When the reaction Al(CH3CH(CH2)CH3)3* + RhCl(CO)2* → Al(CH3CH(CH2)CH3)3Cl* + Rh(CO)2* on Al/Rh-terminated RhAl(110) is calculated with rev-vdW-DF2 (remark: this method puts whole depositions too far uphill), the reaction energy (each species adsorbed separately) is -0.36 eV.
When the SiF2CH3* → CH3* + SiF2* reaction on nickel-terminated δ-Ni2Si(100) (axes b < a < c) is calculated with rev-vdW-DF2 (remark: not checked against measurements), the reaction energy (each species adsorbed separately) is 0.29 eV.
We ran r2SCAN+rVV10 on the reaction O-H* + HfCp(NMe2)3 → O-Hf(C5H5)(NMe2)2* + HNMe2 (HfCp(NMe2)3 = (cyclopentadienyl)tris(dimethylamido)hafnium) at a full inhibitor layer of butyl(dimethylamino)dimethylsilane (bound by SiMe2(nBu)(NMe2) + H* → SiC6H15* + C2H7N; 2.1 per nm²), less one molecule per cell, on a-SiO2 with a surface OH coverage of 4.1 per nm² (slab cell with a surface area of 1.45 nm²) (remark: not checked against measurements; one patch of a glass that a learned potential made; the slab has a lower form) and found that its reaction energy (from the separated reactants to the adsorbed products) is -2.05 eV and its reaction energy (from the separated reactants to the separated products) is -1.47 eV.
We ran rev-vdW-DF2 on the decomposition of surface-bound MoBr2 to surface-bound MoBr and Br on Mo(110) with 23.2 coadsorbed B atoms per nm² (lateral cell area: 1.12 nm²) (remark: this method puts whole depositions too far uphill) and found that its reaction energy (each species adsorbed separately) is -0.41 eV.
We ran rev-vdW-DF2//r2SCAN+rVV10 on the etch step (*N)2(*NH)Hf(NH2) + HF(g) + H2O(g) → (*N)2(*NH)HfF + H2O(g) + NH3(g) (HF replacing NH2, with H2O as the proton's relay; Hf in place of the reacting Si atom; the site also has a dative bond to *NH) on β-Si3N4(0001) surface with 6.0 NH2 groups and 6.0 NH groups per nm² (1.50 nm² slab model) (remark: not checked against measurements) and found that its reaction energy (from the separated reactants to the separated products) is -1.34 eV, its reaction energy (from the separated reactants to the adsorbed products, before desorption) is -2.20 eV and its desorption energy of both gaseous products is 0.85 eV.
We ran optB88-vdW//rev-vdW-DF2 on the reaction Ru(C6H6)* + O* → Ru* + cyclo[CH(O)CHCHCHCHCH]* on Ru(0001) (remark: this method puts whole depositions too far uphill) and found that its reaction energy (each species adsorbed separately) is 1.06 eV.
When Ta(NH3)I3* → Ta(NH2)I3* + H* on the N-terminated ε-TaN(10-11) surface is calculated with rev-vdW-DF2 (remark: this method puts whole depositions too far uphill), the reaction energy (each species adsorbed separately) is -1.21 eV.
We ran r2SCAN+rVV10 on the reaction O-H* + O-Zr(NEtMe)3* → (O)2Zr(NEtMe)2* + HNEtMe (later ligand exchange; following O-H* + Zr(NEtMe)4 → O-Zr(NEtMe)3* + HNEtMe; the grafted Zr is bonded to two O of the surface) on hydroxylated monoclinic ZrO2(-111) with 4.5×10¹⁴ cm⁻² bridging OH groups (lateral cell area of 1.33 nm²) (remark: not checked against measurements; other bonds change too) and found that its reaction energy (to the separated products) is 1.48 eV and its desorption energy of the gaseous product is 0.86 eV.
When Ta(C2H5)(CH3)3Cl(ads) → Ta(CH3)3Cl(ads) + C2H5(ads) on Al3Ta(110) with Al termination is calculated with rev-vdW-DF2 (remark: this method puts whole depositions too far uphill), the reaction energy (each species adsorbed separately) is -0.89 eV.
When decomposition of adsorbed CCC to adsorbed C2 and adsorbed atomic carbon on Si-terminated CoSi2(111) is calculated with rev-vdW-DF2 (remark: not checked against measurements; the surface itself rearranges), the reaction energy (each species adsorbed separately) is 0.55 eV.
We ran RPBE//rev-vdW-DF2 on the dissociation of adsorbed SiH2OH into adsorbed SiHOH and H on W(110) (remark: not checked against measurements) and found that its reaction energy (each species adsorbed separately) is -0.42 eV.
When the reaction [C4H10N]* + HfCl4 → Cl* + [C4H10N]HfCl3 at a full inhibitor layer of butylamine (bound by BuNH2 + OH* → C4H10N* + H2O; 4.2 per nm²), less one molecule per cell, on a-HfO2 with a surface OH coverage of 6.7 per nm² (slab cell with a surface area of 1.19 nm²) is calculated with optB88-vdW//r2SCAN+rVV10 (remark: not checked against measurements; in the adsorbed product the ligand only bridges to the surface; one patch of a glass that a learned potential made), the reaction energy (from the separated reactants to the adsorbed products) is -1.46 eV.
We ran optB88-vdW//rev-vdW-DF2 on the dissociation of adsorbed BF2 into adsorbed BF and F on Ir(111) (remark: not checked against measurements) and found that its reaction energy (each species adsorbed separately) is 0.74 eV.
We ran RPBE//rev-vdW-DF2 on the reaction Ir(CH2CHCH2)(CH2CHCH)* → Ir(CH2CHCH2)* + CH2CHCH* on Si-terminated IrSi(011) (axes b < a < c) (remark: this method puts whole depositions too far uphill) and found that its reaction energy (each species adsorbed separately) is -0.58 eV.
We ran r2SCAN+rVV10//rev-vdW-DF2 on the conversion of adsorbed ScI2 and adsorbed hydrogen into adsorbed ScI and adsorbed HI on Al/Sc-terminated Al3Sc(111) (remark: this method puts whole depositions too far uphill) and found that its reaction energy (each species adsorbed separately) is 2.82 eV.
When the reaction O-H* + GeCl4 → O-GeCl3* + HCl on amorphous Si2N2O with 1.7 NH2, 3.4 OH and 3.4 NH per nm² (1.18 nm² cell) is calculated with rev-vdW-DF2//r2SCAN+rVV10 (remark: not checked against measurements; its edge-sharing tetrahedra may be unusually reactive; one patch of a glass that a learned potential made; the slab has a lower form), the reaction energy (from the separated reactants to the separated products) is -0.02 eV.
When the carbon-depositing step CH3C(C)CH* → CH3CCH* + C* on mixed aluminum/nickel-terminated NiAl(110) is calculated with optB88-vdW//rev-vdW-DF2 (remark: not checked against measurements), the reaction energy (each species adsorbed separately) is 0.05 eV.
We ran optB88-vdW//r2SCAN+rVV10 on the reaction OctSH → SH* + C8H17* (OctSH = 1-octanethiol) on Cu (111), bare (slab cell with a surface area of 1.48 nm²) (remark: not checked against measurements) and found that its reaction energy (from the separated reactants to the adsorbed products) is -1.20 eV.
We ran r2SCAN+rVV10//rev-vdW-DF2 on the reaction CH3CH* → CH2CH* + H* on Si-terminated C49-TiSi2(021) (axes a < c < b) (remark: not checked against measurements) and found that its reaction energy (each species adsorbed separately) is -0.23 eV.
When the dissociation of adsorbed HN(CH3)2 into adsorbed CH3NHCH2 and H on Rh(111) is calculated with rev-vdW-DF2 (remark: not checked against measurements), the reaction energy (each species adsorbed separately) is -0.16 eV.
We ran RPBE//rev-vdW-DF2 on the dissociation of adsorbed CH2C(O)CHC(CH)O into adsorbed CH2C(O)CHC(C)O and H on Co(0001) (remark: not checked against measurements) and found that its reaction energy (each species adsorbed separately) is 0.15 eV.
When the reaction SiH2Cl* → SiH2* + Cl* (decomposition of an adsorbed fragment; the group's Cl moves to a surface Si atom that is three or more bonds from its site, and its Si atom bonds to a surface Si atom that is two bonds from its site) at the two atoms of one dimer (Si-SiH2Cl and Si-Cl) on otherwise bare Si(001)-(2×1) strained −3.0% in plane (lateral cell area of 2.22 nm²) is calculated with rev-vdW-DF2//r2SCAN+rVV10 (remark: not checked against measurements; a state with two lone dangling bonds may have a lower, spin-polarized form), the reaction energy is -0.27 eV.
When the reaction SiI2CH2CHCH2(a) → SiICH2CHCH2(a) + I(a) on RhSi(011) in the MnP structure with Si termination (axes b < a < c) is calculated with RPBE//rev-vdW-DF2 (remark: not checked against measurements), the reaction energy (each species adsorbed separately) is -0.29 eV.
We ran rev-vdW-DF2 on the elementary step CH3* → CH2* + H* on the Ru/Si-terminated (110) surface of RuSi in the CsCl structure type (remark: not checked against measurements) and found that its reaction energy (each species adsorbed separately) is 0.42 eV.